We ran r2SCAN+rVV10 on a vacuum-separated HfO2 (100) slab containing 6 cation planes and constructed from the non-centrosymmetric orthorhombic structure (space group Pca2_1) (P ∥ c, bare 1×2 slab cell, 1 La-for-Hf and 1 F-for-O substitutions per 51 Å², dopants in the top cation layer) (remark: not checked against measurements; the doped film is only metastable) and found that its ⟨ECoN⟩ of La is 3.8, its average La–ligand distance in the first coordination shell is 2.305 Å, its mean QTAIM charge of La is 2.20 e, its average number of cations bonded to F is 2, its average F–ligand distance in the first coordination shell is 2.290 Å and its mean QTAIM charge of F is -0.79 e.